Computed values

Q: What does PBEsol ΔSCF on r2SCAN+rVV10 geometries give for an F atom (bonded to Ti of the surface; one of 2 alike) of reacted XeF2 (split into Xe (on Ti) and 2 × F (on Ti)) on bare TiN(100) (coverage 0.86 per nm²) (remark: not checked against measurements; other products may be lower)?
A: The BE(F 1s) + Φ(adsorbate-free surface) − BE(F 1s, F bonded to Xe in XeF2 gas) is -4.61 eV.

Task: estimate the scalar-relativistic MP2 result for a two-atom system of uncharged Y and Ru in free space (zero of energy at infinitely separated atoms, lowest electronic state obtained) (remark: not checked against measurements; far from CCSD(T), as second order isn't enough).
Answer: V(r = 1.4 Å) 17.95 eV and V(r = 1.5 Å) 7.368 eV

Q: What does DD-r2SCAN give for interstitial Na in α-quartz SiO2 (space group P3221) (net spin 1 μB at charge 0 and 0 μB at charge -1, in a metastable form at charge 0) (remark: one charge is never the lowest (negative U); such barriers missed their lab check, and real ones can be far lower)?
A: The electron capture barrier Eb (classical, CCD, initial charge state q = 0) is 0.16 eV, the Marcus barrier height for electron trapping at the defect with charge 0 is 0.02 eV and the hole capture barrier from Marcus theory (initial charge state -1) is 1.99 eV.

Task: estimate the DFT-r2SCAN result for an As dopant on an O site in monoclinic Ga2O3 (at the O site with 3 Ga neighbors (average distance 1.91 Å), spin moment 0 μB in the +3 charge state and 1 μB in the +2 charge state, with the +3 charge state in a metastable structure) (remark: it has rearranged away from the named sites; one charge is never the lowest (negative U); this method missed its lab check).
Answer: (3+/2+) CTL above the VBM 1.55 eV and (3+/2+) CTL below the CBM 1.47 eV